Simulation summary

monoclinic FrPdTe [C2/m] was studied in r2SCAN+rVV10, where its plasma frequency equals 2.71 eV, its rms Fermi velocity equals 5.90 ×10⁵ m/s, its resistivity times mean free path equals 41.6 ×10⁻¹⁶ Ω m², its lowest plasma frequency equals 0.22 eV, its highest plasma frequency equals 4.37 eV and its resistivity times mean free path along best axis equals 16.5 ×10⁻¹⁶ Ω m².
Within r²SCAN, orthorhombic Y4RuGe8 [Pmm2] is found to have a nearest neighbours (Ru–Ge) of 2.38 Å, a nearest neighbours (Ge–Ge) of 2.54 Å and a nearest neighbours (Y–Ge) of 2.94 Å.